Relaxed structures from a DFT study of the reaction Si-H* + Cu(dmap)2 → Si-Cu(dmap)* + Hdmap (ligand exchange on a hydrogen-ended surface; dmap = 1-dimethylamino-2-propoxo) on Si(100)-(2×1), with one H on each dimer atom

They can include metastable forms and reference structures, such as a clean host or a free molecule. Learned potentials proposed many of the starting structures, and made any amorphous part.

A slab (C10CuH48N2O2Si56, net moment 1 μB), relaxed in r2SCAN+rVV10 with the first 32 atoms held:
119
Lattice="10.8715 0 0 0 10.8715 0 0 0 30" pbc="T T F"
H 0.806 0.806 6.005
H 6.239 0.804 6
H 1.912 1.912 6.005
H 7.35 1.914 6
H 3.524 3.524 6.005
H 8.957 3.522 6
H 4.63 4.63 6.005
H 10.068 4.632 6
H 0.804 6.239 6
H 6.242 6.242 6.005
H 7.348 7.348 6.005
H 1.914 7.35 6
H 3.522 8.957 6
H 8.959 8.959 6.005
H 4.632 10.068 6
H 10.066 10.066 6.005
Si 0 0 6.928
Si 5.436 0 6.928
Si 2.718 2.718 6.928
Si 8.154 2.718 6.928
Si 0 5.436 6.928
Si 5.436 5.436 6.928
Si 2.718 8.154 6.928
Si 8.154 8.154 6.928
Si 4.077 1.359 8.287
Si 9.513 1.359 8.287
Si 1.359 4.077 8.287
Si 6.795 4.077 8.287
Si 4.077 6.795 8.287
Si 9.513 6.795 8.287
Si 1.359 9.513 8.287
Si 6.795 9.513 8.287
Si 8.131 0.022 9.642
Si 5.458 2.694 9.644
Si 10.849 2.739 9.642
Si 8.176 5.413 9.644
Si 2.693 5.462 9.64
Si 0.023 8.132 9.644
Si 5.413 8.177 9.644
Si 2.743 10.847 9.646
Si 1.359 1.358 10.918
Si 4.075 4.082 10.912
Si 6.794 6.797 10.919
Si 9.51 9.512 10.919
Si 6.792 1.351 11.082
Si 9.513 4.074 11.082
Si 1.364 6.799 11.084
Si 4.081 9.512 11.088
Si 2.718 2.725 12.227
Si 5.429 5.441 12.231
Si 8.15 8.156 12.239
Si -0.001 10.869 12.234
Si 8.15 2.709 12.476
Si 0.004 5.437 12.474
Si 2.727 8.154 12.493
Si 5.44 10.865 12.496
Si 9.582 1.277 13.723
Si 4.001 1.443 13.717
Si 1.439 4.011 13.719
Si 6.709 4.143 13.704
Si 4.16 6.718 13.743
Si 9.443 6.866 13.715
Si 6.875 9.428 13.75
Si 1.286 9.588 13.727
Si 2.192 0.537 14.918
Si 0.492 2.23 14.926
Si 4.924 3.231 14.941
Si 7.658 5.914 14.918
Si 10.373 8.648 14.943
Si 3.22 4.933 14.958
Si 5.96 7.627 14.972
Si 8.678 10.352 14.955
H 2.553 0.211 16.322
H 0.125 2.597 16.327
H 5.314 2.846 16.327
H 8.059 5.476 16.287
H 10.749 8.262 16.338
H 2.841 5.309 16.352
H 5.612 7.981 16.387
H 8.337 10.707 16.361
H 3.284 8.704 16.96
H 4.669 10.468 17.328
H 6.734 0.852 17.415
H 7.924 7.125 17.769
C 2.834 8.808 17.948
H 1.952 9.457 17.871
H 4.393 4.103 18.277
H 6.492 5.391 18.288
H 2.547 7.82 18.308
C 4.444 10.616 18.389
H 3.751 0.594 18.485
C 6.556 1.09 18.466
H 6.028 2.045 18.523
C 8.176 7.209 18.825
N 3.82 9.368 18.877
H 7.524 1.194 18.959
H 8.478 8.235 19.027
H 8.996 6.515 19.054
O 6.496 9.653 19.116
C 5.768 10.838 19.123
Cu 5.417 8.13 19.169
O 4.329 6.614 19.258
C 4.315 4.219 19.361
C 6.452 5.552 19.37
H 3.256 4.256 19.621
N 6.99 6.906 19.63
H 4.761 3.348 19.847
C 4.984 5.513 19.8
H 7.071 4.787 19.863
H 2.36 10.25 20.138
H 5.539 0.286 20.161
C 3.199 9.543 20.197
H 2.838 8.574 20.539
H 4.949 5.537 20.909
H 3.933 9.923 20.906
C 7.294 7.115 21.051
H 7.587 8.155 21.19
H 8.109 6.453 21.374
H 6.411 6.908 21.654

A slab (C10CuH48N2O2Si56, net moment 1 μB), relaxed in r2SCAN+rVV10 with the first 32 atoms held:
119
Lattice="10.8715 0 0 0 10.8715 0 0 0 30" pbc="T T F"
H 0.806 0.806 6.005
H 6.239 0.804 6
H 1.912 1.912 6.005
H 7.35 1.914 6
H 3.524 3.524 6.005
H 8.957 3.522 6
H 4.63 4.63 6.005
H 10.068 4.632 6
H 0.804 6.239 6
H 6.242 6.242 6.005
H 7.348 7.348 6.005
H 1.914 7.35 6
H 3.522 8.957 6
H 8.959 8.959 6.005
H 4.632 10.068 6
H 10.066 10.066 6.005
Si 0 0 6.928
Si 5.436 0 6.928
Si 2.718 2.718 6.928
Si 8.154 2.718 6.928
Si 0 5.436 6.928
Si 5.436 5.436 6.928
Si 2.718 8.154 6.928
Si 8.154 8.154 6.928
Si 4.077 1.359 8.287
Si 9.513 1.359 8.287
Si 1.359 4.077 8.287
Si 6.795 4.077 8.287
Si 4.077 6.795 8.287
Si 9.513 6.795 8.287
Si 1.359 9.513 8.287
Si 6.795 9.513 8.287
Si 8.13 0.024 9.644
Si 5.463 2.69 9.64
Si 10.849 2.74 9.645
Si 8.177 5.413 9.645
Si 2.694 5.459 9.641
Si 0.018 8.134 9.643
Si 5.412 8.178 9.643
Si 2.741 10.849 9.645
Si 1.358 1.357 10.922
Si 4.08 4.071 10.905
Si 6.796 6.799 10.917
Si 9.509 9.517 10.922
Si 6.797 1.358 11.088
Si 9.51 4.073 11.085
Si 1.354 6.796 11.077
Si 4.08 9.517 11.086
Si 10.867 0.002 12.243
Si 2.727 2.717 12.228
Si 5.438 5.426 12.218
Si 8.147 8.161 12.24
Si 5.441 0.001 12.494
Si 8.155 2.714 12.494
Si 10.868 5.438 12.477
Si 2.712 8.156 12.473
Si 9.588 1.28 13.747
Si 4.009 1.441 13.732
Si 1.442 4.007 13.706
Si 6.717 4.156 13.724
Si 4.146 6.71 13.691
Si 9.431 6.871 13.719
Si 6.87 9.441 13.749
Si 1.28 9.583 13.726
Si 2.212 0.508 14.932
Si 0.525 2.222 14.93
Si 4.927 3.24 14.949
Si 3.221 4.938 14.932
Si 7.64 5.95 14.939
Si 5.919 7.631 14.924
Si 10.369 8.645 14.948
Si 8.672 10.355 14.975
H 2.572 0.135 16.333
H 0.194 2.625 16.329
H 2.839 5.328 16.323
H 8.018 5.59 16.334
H 5.473 7.962 16.307
H 10.754 8.235 16.33
H 5.306 2.893 16.35
H 8.325 10.73 16.385
H 6.114 10.152 16.923
H 10.576 0.296 17.406
H 5.837 0.952 17.451
H 9.362 2.164 17.512
H 7.233 8.354 17.645
H 4.524 10.607 17.575
C 5.607 10.778 17.655
H 8.128 4.242 18.069
H 10.697 9.623 18.272
C 0.011 10.694 18.34
H 9.867 4.409 18.371
H 1.082 0.014 18.493
C 9.065 2.391 18.557
C 8.954 3.896 18.688
H 6.478 6.283 18.721
H 8.239 6.429 18.836
C 7.255 8.318 18.756
O 7.853 1.783 18.865
H 5.064 8.582 18.855
N 6.08 10.449 19.003
Cu 8.101 10.831 19.113
H 0.284 2.201 19.242
C 7.296 6.859 19.165
O 8.365 8.998 19.245
C 5.99 8.999 19.278
N 10.096 0.364 19.451
C 10.145 1.841 19.488
H 8.734 4.169 19.723
H 5.539 1.442 19.765
H 4.277 0.181 19.944
C 5.355 0.391 19.984
H 7.244 6.77 20.253
H 5.97 8.868 20.363
H 9.897 2.157 20.504
H 10.381 9.542 20.633
C 10.534 10.618 20.705
H 0.721 10.836 20.9
H 5.724 0.168 20.984
H 9.934 0.135 21.528

A slab (C10CuH48N2O2Si56, net moment 1 μB), relaxed in r2SCAN+rVV10 with the first 32 atoms held:
119
Lattice="10.8715 0 0 0 10.8715 0 0 0 30" pbc="T T F"
H 0.806 0.806 6.006
H 6.239 0.804 6
H 1.912 1.912 6.006
H 7.35 1.914 6
H 3.524 3.524 6.006
H 8.957 3.522 6
H 4.63 4.63 6.006
H 10.068 4.632 6
H 0.804 6.239 6
H 6.242 6.242 6.006
H 7.348 7.348 6.006
H 1.914 7.35 6
H 3.522 8.957 6
H 8.959 8.959 6.006
H 4.632 10.068 6
H 10.066 10.066 6.006
Si 0 0 6.928
Si 5.436 0 6.928
Si 2.718 2.718 6.928
Si 8.154 2.718 6.928
Si 0 5.436 6.928
Si 5.436 5.436 6.928
Si 2.718 8.154 6.928
Si 8.154 8.154 6.928
Si 4.077 1.359 8.287
Si 9.513 1.359 8.287
Si 1.359 4.077 8.287
Si 6.795 4.077 8.287
Si 4.077 6.795 8.287
Si 9.513 6.795 8.287
Si 1.359 9.513 8.287
Si 6.795 9.513 8.287
Si 8.128 0.022 9.642
Si 5.459 2.693 9.646
Si 10.852 2.74 9.644
Si 8.177 5.413 9.643
Si 2.694 5.457 9.642
Si 0.024 8.131 9.644
Si 5.412 8.182 9.642
Si 2.742 10.85 9.646
Si 1.362 1.36 10.923
Si 4.073 4.074 10.918
Si 6.796 6.802 10.912
Si 9.51 9.513 10.915
Si 6.79 1.351 11.086
Si 9.514 4.074 11.08
Si 1.365 6.796 11.083
Si 4.081 9.518 11.089
Si 10.864 0.003 12.229
Si 2.724 2.712 12.247
Si 5.427 5.449 12.217
Si 8.154 8.156 12.234
Si 8.154 2.708 12.474
Si 0.005 5.434 12.476
Si 2.724 8.157 12.485
Si 5.439 10.868 12.506
Si 9.581 1.276 13.73
Si 1.434 4.003 13.725
Si 6.715 4.155 13.682
Si 4.162 6.729 13.731
Si 9.446 6.869 13.713
Si 6.88 9.428 13.744
Si 1.277 9.59 13.711
Si 4.004 1.434 13.759
Si 2.185 0.506 14.944
Si 0.494 2.218 14.942
Si 4.934 3.262 14.93
Si 3.219 4.945 14.939
Si 7.66 5.916 14.91
Si 10.372 8.655 14.94
Si 5.965 7.626 14.962
Si 8.666 10.36 14.969
H 2.505 0.097 16.343
H 0.12 2.595 16.338
H 5.354 2.969 16.329
H 2.848 5.317 16.337
H 8.053 5.468 16.276
H 10.782 8.258 16.321
H 5.63 7.967 16.378
H 8.289 10.736 16.366
H 5.134 10.363 16.831
H 6.247 0.793 17.305
H 4.483 1.086 17.275
C 5.268 0.352 17.488
H 8.505 7.775 17.582
H 3.929 8.719 17.55
H 9.564 9.619 17.985
H 7.272 6.661 18.2
C 8.218 7.149 18.428
H 9.001 6.396 18.59
H 10.39 0.939 18.734
C 4.018 8.673 18.658
H 2.931 6.825 18.779
H 1.89 8.259 18.828
H 3.081 10.665 18.799
N 5.203 10.802 18.891
O 5.234 8.115 19.039
C 9.283 9.987 18.993
O 8.033 10.596 18.971
Cu 6.625 9.37 19.125
C 2.847 7.843 19.161
C 3.938 10.101 19.196
C 10.363 0.096 19.426
H 0.479 10.497 19.439
H 6.404 1.504 19.548
H 4.646 1.853 19.591
N 8.032 7.98 19.622
C 5.419 1.091 19.76
H 10.139 8.16 19.882
C 9.233 8.784 19.933
H 2.856 7.8 20.254
H 3.851 10.049 20.285
H 10.14 0.482 20.424
H 6.678 6.649 20.483
C 7.614 7.139 20.747
H 5.386 0.774 20.801
H 8.381 6.388 20.98
H 9.119 9.154 20.956
H 7.449 7.765 21.623

A slab (C5CuH35NOSi56, net moment 1 μB), relaxed in r2SCAN+rVV10 with the first 32 atoms held:
99
Lattice="10.8715 0 0 0 10.8715 0 0 0 30" pbc="T T F"
H 0.806 0.806 6.005
H 6.239 0.804 6
H 1.912 1.912 6.005
H 7.35 1.914 6
H 3.524 3.524 6.005
H 8.957 3.522 6
H 4.63 4.63 6.005
H 10.068 4.632 6
H 0.804 6.239 6
H 6.242 6.242 6.005
H 7.348 7.348 6.005
H 1.914 7.35 6
H 3.522 8.957 6
H 8.959 8.959 6.005
H 4.632 10.068 6
H 10.066 10.066 6.005
Si 0 0 6.928
Si 5.436 0 6.928
Si 2.718 2.718 6.928
Si 8.154 2.718 6.928
Si 0 5.436 6.928
Si 5.436 5.436 6.928
Si 2.718 8.154 6.928
Si 8.154 8.154 6.928
Si 4.077 1.359 8.287
Si 9.513 1.359 8.287
Si 1.359 4.077 8.287
Si 6.795 4.077 8.287
Si 4.077 6.795 8.287
Si 9.513 6.795 8.287
Si 1.359 9.513 8.287
Si 6.795 9.513 8.287
Si 8.13 0.024 9.645
Si 5.459 2.696 9.644
Si 10.849 2.74 9.642
Si 8.179 5.41 9.642
Si 2.695 5.46 9.645
Si 0.022 8.132 9.645
Si 5.412 8.177 9.642
Si 2.741 10.848 9.641
Si 1.362 1.359 10.915
Si 4.077 4.076 10.92
Si 6.793 6.791 10.912
Si 9.515 9.518 10.922
Si 6.794 1.362 11.086
Si 9.513 4.074 11.082
Si 1.358 6.795 11.086
Si 4.075 9.511 11.08
Si 0.005 0.007 12.237
Si 2.717 2.716 12.234
Si 5.436 5.435 12.235
Si 8.155 8.148 12.225
Si 5.428 0.002 12.48
Si 8.158 2.717 12.489
Si 0 5.43 12.483
Si 2.717 8.158 12.485
Si 9.59 1.282 13.732
Si 3.992 1.43 13.731
Si 1.427 3.989 13.726
Si 6.719 4.153 13.729
Si 4.147 6.716 13.725
Si 9.441 6.871 13.719
Si 6.868 9.44 13.705
Si 1.285 9.594 13.728
Si 4.926 3.224 14.941
Si 3.218 4.924 14.938
Si 7.647 5.951 14.938
Si 5.942 7.654 14.927
Si 10.346 8.679 14.921
Si 8.638 10.379 14.939
Si 2.201 0.512 14.959
Si 0.497 2.214 14.969
H 2.597 0.126 16.348
H 5.3 2.85 16.34
H 2.847 5.302 16.336
H 8.018 5.585 16.342
H 5.573 8.041 16.329
H 10.727 8.282 16.314
H 0.131 2.626 16.353
Cu 8.329 10.495 17.129
O 9.977 0.268 17.705
H 7.3 7.931 18.32
H 9.053 8.085 18.505
H 10.703 9.5 18.734
C 8.091 8.344 18.946
C 10.308 10.519 18.909
H 1.392 0.527 18.952
H 5.853 9.71 18.968
N 7.947 9.809 19.013
H 6.517 0.364 19.584
C 0.522 0.456 19.606
C 6.639 10.153 19.58
H 0.162 1.468 19.805
C 9.055 10.421 19.785
H 8.026 7.902 19.95
H 8.748 0.565 20.044
H 0.826 10.861 20.546
H 6.543 9.777 20.608
H 9.23 9.853 20.71
